Computed values

1. lanthanum nickel silicide LaNi₂Si₂ (I4/mmm, #139): r²SCAN c-axis resistivity–mean free path product 10.74 10⁻¹⁶ Ω m²
2. niobium aluminum carbide NbAlC (P4/nmm, #129): GGA-PBEsol c-axis resistivity–mean free path product 15.67 10⁻¹⁶ Ω m²
3. IrO2 (P42/mnm), at 3 GPa: GGA-PBEsol c-axis resistivity–mean free path product 15.38 10⁻¹⁶ Ω m²
4. Be (P6₃/mmc, #194): GGA-PBEsol c-axis resistivity–mean free path product 23.29 10⁻¹⁶ Ω m²
5. lanthanum cobalt boride LaCo₂B₂ (I4/mmm, #139): r²SCAN c-axis resistivity–mean free path product 12.31 10⁻¹⁶ Ω m²
6. intermetallic RhRu₅ (P6̄m2, #187): GGA-PBEsol c-axis resistivity–mean free path product 5.278 10⁻¹⁶ Ω m²
7. intermetallic AgCu₂In (P6̄m2, #187): r²SCAN c-axis resistivity–mean free path product 10.89 10⁻¹⁶ Ω m²
8. L10 CuNi: GGA-PBEsol c-axis resistivity–mean free path product 8.609 10⁻¹⁶ Ω m²